We ran SG4 on a neutral O vacancy (site 3 of 4) in Na4TiO4 (space group P-1) (36-atom cell) and found that its calculated largest energy gap near the Fermi level is 2.076 eV and its calculated energy separation between the highest filled and lowest empty states is 1.372 eV.

We ran vdW-DF-cx on a Rh_{Fe} center in LiLa2FeO6 (space group R-3, #148) (1 out of 4) (remark: not the ground state) and found that its calculated largest energy gap near the Fermi level is 0.205 eV and its calculated energy separation between the highest filled and lowest empty states is 0.000 eV.